DFT results

According to MS-B86bl, SrAuO2 (C2/m) (-1.5% uniaxial strain along [010]) has an atomic volume of 16.3 Å³ per atom. At the DFT (PBEsol) level, HfGaIr2 (Fm-3m) shows an atomic volume of 15.5 Å³ per atom.